With LDA, we obtain for Mg/Ti co-substituted wurtzite AlN with cation-site fractions of 16.7% Mg and 16.7% Ti (Al₃₂Mg₈Ti₈N₄₈ SQS (one configuration), (0001) film strained biaxially by -1%, homogeneous +P to -P or reverse switching through the layered hexagonal structure) (remark: the same calculation in r2SCAN+rVV10 missed its lab check; real films switch at far lower fields) an E_c (intrinsic, max. path slope, forward) of 27.4 MV/cm and an intrinsic coercive field from max. dE/dP along the path, backward switching of 26.8 MV/cm.
With PBEsol, we obtain for wurtzite AlN with Ga on 8.33% of the cation sites and Lu on 8.33% of the cation sites (stress-free, one quasi-random Al40Ga4Lu4N48 cell, uniform polarization reversal through the layered hexagonal structure) (remark: the same calculation in r2SCAN+rVV10 missed its lab check; real films switch at far lower fields) an E_c (intrinsic, max. path slope, forward) of 26.3 MV/cm and an intrinsic coercive field from max. dE/dP along the path, backward switching of 26.5 MV/cm.